DFT results

When orthorhombic Th2OsSi3 [Fmmm, No. 69] is calculated with DFT-r2SCAN, the nearest-neighbour Os–Si distance is 2.37 Å, the nearest-neighbour Si–Si distance is 2.37 Å, the nearest-neighbour Th–Os distance is 3.12 Å and the nearest-neighbour Th–Si distance is 3.17 Å.
We ran DFT-r2SCAN on Zr3Ni6Ga2 [Im-3m] and found that its average Bader volume of Zr is 15.8 Å³, its average Bader volume of Ni is 12.8 Å³ and its average Bader volume of Ga is 15.4 Å³.
We ran r2SCAN+rVV10 on hexagonal Ca(SeH)I [P63mc, No. 186] and found that its avg. Bader charge (Ca) is 1.53 e, its avg. Bader charge (H) is -0.03 e, its avg. Bader charge (Se) is -0.73 e and its avg. Bader charge (I) is -0.76 e.
We ran DFT-r2SCAN on monoclinic Ca4LaAg2 [P21/m, No. 11] and found that its avg. Bader charge (Ca) is 1.05 e, its avg. Bader charge (La) is 0.66 e and its avg. Bader charge (Ag) is -2.44 e.
We ran DFT-HSE06 on orthorhombic C8H16Br4S4Sn [Cmcm, No. 63] and found that its calculated band gap Eg is 2.4 eV.
We ran DFT-r2SCAN on monoclinic Pd2Pt3Zn2 [C2/m, No. 12] and found that its CIELAB lightness L* is 84, its redness (a*) is 1, its CIELAB b* (+ yellow, − blue) is 5 and its metric chroma C*ab is 5.
We ran DFT-HSE06 on hexagonal AuScO2 [P63/mmc, No. 194] and found that its calculated band gap Eg is 3.0 eV.
We ran DFT-HSE06 on triclinic PdTcO5 [P1, No. 1] and found that its magnitude of the largest O magnetic moment within atomic spheres is 0.57 Bohr magnetons.
We ran DFT-r2SCAN on V3CrGa2C2 [P3m1] and found that its avg. Bader charge (V) is 1.22 e, its avg. Bader charge (Cr) is 0.98 e, its avg. Bader charge (Ga) is -0.58 e and its avg. Bader charge (C) is -1.73 e.
We ran DFT-r2SCAN on monoclinic Ba2NbO(PO4)2F [P21, No. 4] and found that its shear modulus is 27.7 GPa, its modulus of elasticity is 69.5 GPa, its Poisson ratio is 0.25, its density ρ is 4.27 g/cm³, its incompressibility K is 46.2 GPa and its universal anisotropy index (5G_V/GR + KV/KR − 6) is 0.91.
We ran DFT-r2SCAN on orthorhombic Rb2Ni3Se4 [Fddd, No. 70] and found that its elastic constant C11 is 64.8 GPa, its elastic constant C12 is 34.6 GPa, its elastic constant C13 is 10.9 GPa, its elastic constant C22 is 63.4 GPa, its elastic constant C23 is 9.8 GPa and its elastic constant C33 is 23.3 GPa.
We ran r2SCAN+rVV10 on monoclinic BaUTe4 [C2/m, No. 12] and found that its g(EF) is 0.44 per eV per atom.